Calculated properties

Compound	System	Functional	Remark	log10 of the site-normalised net rate (s⁻¹) at 150 °C, parallel reactions not considered	log10 of the site-normalised net rate (s⁻¹) at 250 °C, parallel reactions not considered	log10 of the site-normalised net rate (s⁻¹) at 350 °C, parallel reactions not considered
OH-terminated amorphous SiO2 (4.1 OH nm⁻²)	reaction [C3H8Si]H* + RuO4 → [C3H8Si]ORuO2(OH)* at a full inhibitor layer of (dimethylamino)trimethylsilane (bound by SiMe3(NMe2) + H* → SiC3H9* + C2H7N; 2.8 per nm²), less one molecule per cell,, surface cell area 1.45 nm², p = 10 Pa	transition-state theory on optB88-vdW//r2SCAN+rVV10	not checked against measurements; one patch of a glass that a learned potential made; the slab has a lower form; with estimated vibrations	-9.3	-7.8	-8.2